{"compound": "amorphous indium zinc oxide (2:1 In:Zn) with one O replaced by Cl", "system": "mean over sites, Fermi level at the conduction band minimum, against ½Cl2 and ½O2", "method": "hybrid DFT (HSE06)", "remark": "a learned potential made the glass; not checked against measurements; some sites trap no further electrons", "formation energy (charge +1) [eV]": 0.99}
{"compound": "amorphous indium-zinc oxide (5:1 In:Zn)", "system": "O atom (bonded to 4 In at 2.17 to 2.29 Å), pristine, quenched model 2", "method": "HSE06 on r²SCAN geometries", "remark": "such values missed their lab check; a learned potential made the glass", "quadrupole coupling C_Q of ¹⁷O [MHz]": 2.84}
{"compound": "reaction Al(CH3)2* + RuCl4* → Al(CH3)2Cl* + RuCl3* on the Al-terminated RuAl(100) surface", "method": "harmonic transition-state theory on RPBE//rev-vdW-DF2", "remark": "a bond is so stretched that an adsorbate may be little more than its pieces", "log10 of the backward rate constant in s⁻¹ (300 °C, per site at unit coverages)": 1.8}
{"compound": "one copper atom on an unsupported, defect-free monolayer of 1H-MoSe2", "method": "HSE06+rVV10 on r²SCAN+rVV10 geometries", "remark": "not checked against measurements", "barrier to pass through the sheet from where it lands [eV]": 2.07}
{"compound": "dissociation of gaseous SnH(NH2) into SnH and NH2", "method": "CCSD(T)//ωB97X-D3(BJ)", "remark": "not checked against measurements", "bond dissociation energy at 0 K [eV]": 3.20}
{"compound": "loss of H⁺ from the neutral complex [VOF(OH)2] to give [VO2F(OH)]⁻ in water", "method": "PBE0-D3(BJ)/SMD//B3LYP-D4 with 12 explicit outer waters", "remark": "the same calculation in ωB97M-V/SMD missed its lab check; the method's mean absolute error on like measurements is 2.2 log units; a species often fell apart among outer waters", "pKa at 25 °C": -0.2}
{"compound": "planar-constrained hexagonal h-Al0.67Sc0.33N with 16.7% of the cations replaced by B", "system": "εxx = εyy = -1% referred to the wurtzite phase's (0001) plane, one SQS realization, Al24Sc16B8N48", "method": "r²SCAN+rVV10", "remark": "not checked against measurements", "energy relative to the wurtzite film [meV per formula unit]": 233.8}
{"compound": "atomic H adsorbed on amorphous Si3N4 with 4.3 F and 4.3 NH per nm²", "system": "0.86 adsorbates per nm²", "method": "r²SCAN+rVV10", "remark": "one small patch, and a learned potential made the glass; the surface is metastable, as it has a lower form", "net Bader charge on the adsorbate [e]": 0.44, "vacuum level shift on adsorption [eV]": -0.09, "magnitude of the adsorbate's Hirshfeld spin moment [μB]": 0.00}